Simulation summary

[GGA-PBEsol] Au₇V₅ (space group C2/m): density of states N(E) averaged over approximately EF ± 0.4 eV = 1.014 states/eV per atom, DOS spin polarization near EF = 15.01 %, maximum spin magnetic moment on a single atom = 1.521 μ_B
[r²SCAN] Mo₃TiAs₈ (space group Pm): density of states N(E) averaged over approximately EF ± 0.4 eV = 0.404 states/eV per atom